r2SCAN+SOC run on ordered Sn0.25Si0.75 (P-4m2, #115), point defect Ga_Sn (site 2 of 2), substituted fraction x = 1/6 finished: substitutional energy = -0.16 eV
DFT-r2SCAN run on ordered Si0.5Ge0.1875Sn0.3125 (P1, #1), point defect B_Si (site 5 of 8), substituted fraction x = 1/16 finished: unit-cell parameter a = 4.050 Å, cell parameter along the b axis = 9.180 Å, lattice parameter c = 10.81 Å, average distance from the dopant site to its 4 nearest neighbors = 2.107 Å, change in average atomic volume = -2.882 %
r2SCAN+D3(BJ)-ATM run on Hf3Ti2S2Se8 (C2/m) finished: calculated energy band gap = 0.22 eV
DFT-PBEsol run on ScCu2Si2 (P4/nmm, #129) finished: cell volume per atom = 14.3 Å^3/atom